Calculations on CaRhNiSi2 [I-4m2] (+2.4% uniaxial strain along [110], other dimensions held) with PBEsol yield a computed band gap of 0.00 eV.